Computed values

According to r2SCAN, ordered Mg0.5Zn0.5Te (space group P3m1) has a volume of 31 Å³ per atom.
According to rev-vdW-DF2, Sr2Rh (space group Fm-3m) has a volume of 32 Å³ per atom.
At the LDA level, BaPdZnAl (space group R3m) shows a volume of 23 Å³ per atom.
According to MACE-MPA-0 (machine-learned potential), SnGe6C (space group P3m1) (uniaxially strained by +1.5% along [0001]) has a volume of 22 Å³ per atom.
At the r2SCAN level, InSe (space group Pnnm) shows a volume of 28 Å³ per atom.
At the HSE06 level, FeNi4 (space group I4/m) (remark: doubtful) shows a volume of 11 Å³ per atom.
According to PET-OMat-S (machine-learned potential), Pt2Cu2Al (space group I4/mmm) has a volume of 14 Å³ per atom.
According to r2SCAN, La2Pd2PBiO2 (space group P4mm) (under 5 GPa) has a volume of 19 Å³ per atom.